DFT results

MgYCu (Pbcm), aluminum incorporated on the magnesium sublattice (AlMg), substitution level 1/8; HSE; substitution energy: -0.70 eV
MgCd₄S₃Se₂ (Cm), lithium incorporated on the cadmium sublattice (LiCd) (next to 4 Se), substitution level 1/12; r²SCAN; substitution energy: 0.12 eV
β-TaNO (P21/c), Cu substituting for Ta, 1 in 8; PET-OMat-S+D3(BJ) (machine-learned potential); substitution energy: 9.72 eV
Mg₂RhGa (P6₃/mmc), silicon incorporated on the gallium sublattice (SiGa), substitution level 1/8; optB88-vdW (remark: doubtful: it includes the strain energy of another functional's geometry); substitution energy: -0.09 eV
In₂Ga₃Al₃P₈ (Pm), lead incorporated on the aluminum sublattice (PbAl) (site 2 of 3), substitution level 1/6; r²SCAN; substitution energy: 2.63 eV
Sn₅Ge₂Si₅ (P1), gallium incorporated on the tin sublattice (GaSn) (site 1 of 5), substitution level 1/10; TM (remark: doubtful: it includes the strain energy of another functional's geometry); substitution energy: -0.16 eV
Pd₂Au₇ (P3̄1m), nickel incorporated on the gold sublattice (NiAu) (next to 6 Au and 6 Pd), substitution level 1/21; HSE; substitution energy: 0.91 eV
Rb₃NaW₂O₈ (P3̄m1), molybdenum incorporated on the tungsten sublattice (MoW), substitution level 1/6; r2SCAN+rVV10; substitution energy: 0.59 eV